First-principles data

Pb2RuBiO6, (001) surface slab, with a thickness of about 8 Å, orientation given in the ordered crystal's own axes / DFT (PBEsol) (remark: not the ground state) / density of states within about 0.2 eV of the Fermi level 0.259 states/eV per atom / spin polarisation near the Fermi level 28.25 % / largest spin moment on one atom 1.289 μB